First-principles data

RaSr2F6 [I4/mmm]
functional: r²SCAN
enthalpy of formation: -4.2 eV per atom

InScCa2O [P4/mmm, No. 123]
functional: r²SCAN
enthalpy of formation: -1.5 eV per atom

TiLaSbO6 [P-31c, No. 163]
functional: r²SCAN
enthalpy of formation: -2.8 eV per atom

C22H20Ag2F6N4O6S2 [P-1, No. 2]
functional: r2SCAN+rVV10
enthalpy of formation: -0.4 eV per atom

AlInSrGe2 [P3m1, No. 156]
functional: r²SCAN
enthalpy of formation: -0.4 eV per atom

HfZrNbPd [P4mm]
functional: r²SCAN
enthalpy of formation: -0.3 eV per atom

Ir4ScB4 [P42/nmc, No. 137]
functional: r²SCAN
enthalpy of formation: -0.5 eV per atom

Bi2La4Te [I-42d, No. 122]
functional: r2SCAN+rVV10
enthalpy of formation: -1.3 eV per atom

MgPt2O6 [P-31m]
functional: r²SCAN
enthalpy of formation: -1.0 eV per atom

Sc5As2P2 [Cmce]
functional: r²SCAN
enthalpy of formation: -1.4 eV per atom

BiCoP2O8 [P-3m1, No. 164]
functional: r2SCAN+U
enthalpy of formation: -2.0 eV per atom

CrInTe3 [P21/m, No. 11]
functional: r2SCAN+rVV10
enthalpy of formation: -0.4 eV per atom

NbZr2Ge6 [C222, No. 21]
functional: r²SCAN
enthalpy of formation: -0.5 eV per atom

GaSc4Te3 [P2/c, No. 13]
functional: r²SCAN
enthalpy of formation: -1.2 eV per atom

V5GaC2 [Immm]
functional: r²SCAN
enthalpy of formation: -0.5 eV per atom

Ti5Hf5Si6 [Amm2, No. 38]
functional: r²SCAN
enthalpy of formation: -0.9 eV per atom